First-principles data

1. TiSiC2 in Ima2: PET-OMAD-S (machine-learned potential) G_Hill 69.78 GPa, VRH-averaged elastic modulus E 185.6 GPa, largest normal-mode wavenumber at the simulation cell's Brillouin-zone center 750.3 cm⁻¹, energy relative to the R3m ordering 14.67 meV/atom
2. AlPN₂ in Pmma, No. 51: DFT (LDA) computed E_g 0.0 eV
3. HgCr2S4 in Fd-3m: DFT (PBEsol) magnetic moment 0.9 μ_B/atom [experimental value: saturation moment per atom 0.757 μB (spinel, 4 K)]
4. Sb₂SeTe₂, two-dimensional (2D) nanosheet, +1.5% uniaxial strain along a shortest lattice vector, other dimensions held: PBE0@PBE (remark: doubtful) VBM depth below vacuum 5.6 eV
5. GeSe in P6₃mc, No. 186, at 2 GPa: DFT (r2SCAN) electron effective mass m* 1.27 m0
6. Zn₃Si₂GeN₆ in P31m, No. 157, +1.6% uniaxial strain along [11-20]: PET-OMat-S (machine-learned potential) volume 11 Å^3/atom
7. HfFe₂SrO₆ in R32, No. 155: DFT (r2SCAN) unit-cell edge length a 5.485 Å, unit cell dimension c 13.25 Å, theoretical density 6.836 g/cm^3, mean distance to the closest neighbouring atom 2.009 Å
8. CuNiCo in Imm2, No. 44, +3.6% shear strain between [010] and [100]: DFT (PBEsol) mean distance to the closest neighbouring atom 2.433 Å, minimum first-shell distance around Cu 2.449 Å, d_max from Cu to its first coordination shell 2.519 Å
9. Y₃Se₄, two-dimensional (2D) nanosheet: DFT (PBE) (remark: doubtful) vacuum work function 5.1 eV
10. Al₃B₅N₈ in Imm2, No. 44: DFT (LDA) electron effective mass m* 0.84 m0
11. CdSnO₂ in P4mm, No. 99: DFT (LDA) computed E_g 0.3 eV
12. Fe₃LaBa₂O₉ in P3̄m1, No. 164: DFT (LDA) magnetic moment 0.6 μ_B/atom
13. WTiCN in R3m, No. 160: WC density of states N(E) averaged over approximately E_F ± 0.2 eV 0.336 states/eV per atom, average Fermi velocity 6.233 10⁵ m/s
14. TiHfPb₂O₆ in R3m, No. 160: DFT (PBE) heat of formation -2.4 eV per atom
15. β-InSe in P63/mmc: DFT (LDA) G_Hill 14.58 GPa, VRH-averaged elastic modulus E 37.46 GPa, elastic constant C11 70.82 GPa, elastic constant C12 23.65 GPa, elastic constant C13 13.10 GPa
16. MoWS₄, two-dimensional (2D) nanosheet, +4% biaxial strain in its plane: DFT (r2SCAN) electron affinity χ 4.9 eV
17. Tl2Te5 in I4/m: rev-vdW-DF2 G_Hill 12.64 GPa, VRH-averaged elastic modulus E 31.22 GPa, elastic constant C11 38.31 GPa, elastic constant C12 8.75 GPa, elastic constant C13 10.18 GPa, elastic constant C33 42.34 GPa
18. SnNbS₄ in P3m1, No. 156: WC (remark: doubtful: it includes the strain energy of another functional's geometry) heat of formation -0.7 eV per atom
19. Al₄AsPN₂ in P4̄2m, No. 111: vdW-DF-cx density of states N(E) averaged over approximately E_F ± 0.2 eV 0.146 states/eV per atom
20. Bi₂Mg₂Ba in P3̄m1, No. 164, +3% biaxial strain in the (0001) plane: DFT (PBE) lattice strain perpendicular to the (0001) planes -1.940 %
21. open-framework Si (Si24): DFT (r2SCAN) computed E_g 0.7 eV [experimental value: band gap 1.3 eV (orthorhombic o-Si24 (CAS zeolite type), quasidirect, approximate)]
22. CoAu2Cu in C2/m, +2% biaxial strain in the (100) plane, other dimensions held: DFT (LDA) computed E_g 0.0 eV
23. ZrSi₃C₂Ge₂ in P3m1, No. 156: DFT (PBEsol) theoretical density 4.851 g/cm^3, mean distance to the closest neighbouring atom 2.132 Å, unit-cell edge length a 3.117 Å, unit cell dimension c 14.03 Å, average distance from the Zr site to its 10 nearest neighbors 2.989 Å
24. CaK₂SiO₄ in I4̄2m, No. 121: DFT (r2SCAN) volume 16 Å^3/atom
25. AgZrTeSe in R3m, No. 160, at 8 GPa: LAK density of states N(E) averaged over approximately E_F ± 0.2 eV 0.521 states/eV per atom, average Fermi velocity 4.504 10⁵ m/s
26. Ni₂TeO₆ in P4₂/mnm, No. 136: PW91 computed E_g 0.0 eV
27. Ni₇Ge₂Si₂ in P3m1, No. 156, at 2 GPa: DFT (PBEsol) relative change in volume ΔV/V_0 -1.012 %
28. HgCd₂S₂Se in Imm2, No. 44: DFT (PBEsol) volume 26 Å^3/atom
29. rock-salt LaSb in Fm-3m, +2% biaxial strain in the (001) plane, other dimensions held: DFT (PBE) (remark: without LO-TO splitting) ω_max(Γ) 120 cm⁻¹
30. NbTaK₂O₆ in R3m, No. 160, +2.25% biaxial strain in the (0001) plane: PBE0@PBE computed E_g 5.0 eV [experimental value: unstrained KTa0.5Nb0.5O3 (alloy): band gap 3.6 eV]
31. AlAg in R3̄m, No. 166, +2.4% uniaxial strain along [0001]: AM05 volume 16 Å^3/atom
32. NbHf₂TaGe₄ in Pmmm, No. 47, -1.2% biaxial strain in the (001) plane: DFT (PBEsol) volume 17 Å^3/atom